Simulation summary

Co2PtAl2 [I4/mmm], on the lattice of Co2CuAl2 | LAK | net magnetization 0.61 μB/atom
Fe7O8 [R-3m], -3% uniaxial strain along [0001] | DFT-r2SCAN | net magnetization 0.29 μB/atom
beta-MnB, at 4.5 GPa | DFT (LDA) | net magnetization 0.76 μB/atom; vs lab value: MnB (Pnma) at ambient pressure: saturation moment per atom = 0.96 μB (0 K)
AgNiMo2O8 [C2/c] | PBE+U | net magnetization 0.00 μB/atom
TaMn6Al3As3 [P-6m2], -1.2% biaxial strain in the (0001) plane | DFT-PBEsol | net magnetization 0.86 μB/atom
NaFeHf2O6 [Amm2] | LAK (remark: not the ground state) | net magnetization 0.50 μB/atom
Mg7MnAs4 [P-42m], at 3 GPa | DFT (LDA) (remark: doubtful) | net magnetization 0.23 μB/atom
CaTiCo10 [P6/mmm], -4.5% biaxial strain in the (0001) plane | DFT-PBE (remark: doubtful) | net magnetization 1.11 μB/atom